Task: estimate the PBEsol result for the band of the Si-N stretch of NH2 bonded to Si (mixed with the motion of the slab's own bonds; one mode per cell) at the reacting site after the step N-H* + Hf(NEtMe)4 → N-Hf(NEtMe)3* + HNEtMe on α-cristobalite SiO2(101) with 4.9 NH2 per nm² (1.6 nm² cell) (remark: not checked against measurements; one of several forms of this termination; the product may have lower forms; rough, from few k-points).
Answer: infrared band strength per cell, summed over the two in-plane axes 40 km/mol

Q: What does PBEsol give for the band of the wag of SiH2 bonded to two Si (one mode per cell) at the reacting site after the step Si2H6(g) → Si2H5* + H* (at an adatom and the nearest rest atom (bare Si and bare Si)) on clean Si(111)-2×2 with adatoms (lateral cell size 1.5 nm²) (remark: not checked against measurements; the product may have lower forms; rough, from few k-points)?
A: The infrared band strength per cell, summed over the two in-plane axes is 99 km/mol.

Q: What does PBEsol give for the band of the symmetric N-H stretch of NH2 bonded to Si (one mode per cell) at the reacting site after the step N-H* + MoF6 → N-MoF5* + HF on (0001) surface of β-Si3N4 bearing 6.0 NH2 and 6.0 NH per square nanometer (lateral cell size 1.5 nm²) (remark: not checked against measurements; the product may have lower forms)?
A: The IR band intensity per simulation cell (electric field along the surface normal) is 3.5 km/mol.